DFT results

formula, system, method, remark, isotropic component of the aluminum-27 hyperfine interaction [MHz], ²⁷Al anisotropic hyperfine constant b (A∥ = a + 2b) [MHz]
wurtzite aluminum nitride, "Li replacing Al (Li_Al), charge 0, spin 1, about Cs symmetry, nucleus: Al with 4 N at 1.87 to 1.91 Å, 1.91 Å from the atom with the most spin", DD-PBE0 on HSE06 geometries, the isotropic part lacks core polarization, -11.7, 0.66
theta-aluminium oxide, "oxygen divacancy (V_O–V_O), charge -1, spin 1/2, on the O site with 3 Al at a mean 1.83 Å and the O site with 3 Al at a mean 1.79 Å, about C1 symmetry, nucleus: Al with 6 O at 1.84 to 2.04 Å, 5.28 Å from the atom with the most spin", r2SCAN on HSE06 geometries, the isotropic part lacks core polarization, 45.5, 0.53